Computed values

When YAs (NaCl structure, Fm-3m) is measured, the formation enthalpy is -77.4 kcal/mol, or -1.68 eV/atom.
Task: estimate the HSE06 result for cubic YAs in #216.
Answer: ΔHf -1.2 eV atom⁻¹

Task: estimate the r2SCAN result for cubic Rh4VMg3 in #229.
Answer: ΔHf -0.5 eV atom⁻¹

Task: estimate the HSE06 result for monoclinic Al2Ca2S5 in #15.
Answer: ΔHf -1.7 eV atom⁻¹

Q: What does HSE06 give for monoclinic TiAu2MgO4 in #12?
A: The ΔHf is -1.9 eV atom⁻¹.

Q: What does r2SCAN give for YHf15Ge16 in Cm?
A: The ΔHf is -0.7 eV atom⁻¹.

Q: What does r2SCAN give for orthorhombic Nb7Ti3B20 in #47?
A: The ΔHf is -0.9 eV atom⁻¹.

Task: estimate the r2SCAN result for monoclinic ThY6CaC10 in #10.
Answer: ΔHf -0.4 eV atom⁻¹

In experiments on V2O5 (orthorhombic, Pmmn), the formation enthalpy is -1551 kJ/mol (298 K).
Task: estimate the r2SCAN+D4 result for V2O5 in P21/m.
Answer: ΔHf -2.5 eV atom⁻¹

Task: estimate the PBEsol result for hexagonal AlW2Ti2C3 in #194.
Answer: ΔHf -0.6 eV atom⁻¹

Task: estimate the HSE06+D3 result for rhombohedral Bi2NiY2 in #160.
Answer: ΔHf -1.0 eV atom⁻¹

Task: estimate the r2SCAN result for rhombohedral Pt3Ni2 in #166.
Answer: ΔHf -0.1 eV atom⁻¹

Q: What does r2SCAN+rVV10 give for cubic MgSb2Te4 in #227?
A: The ΔHf is -0.3 eV atom⁻¹.

Q: What does r2SCAN give for triclinic Ir2Ba7O14 in #1?
A: The ΔHf is -2.1 eV atom⁻¹.

Q: What does r2SCAN give for cubic Pt3Li2 in #212?
A: The ΔHf is -0.5 eV atom⁻¹.

Task: estimate the r2SCAN+rVV10 result for monoclinic Al12Zn6CrMoW4 in #6.
Answer: ΔHf -0.1 eV atom⁻¹

Q: What does r2SCAN give for tetragonal Al4ZnCo5 in #123?
A: The ΔHf is -0.4 eV atom⁻¹.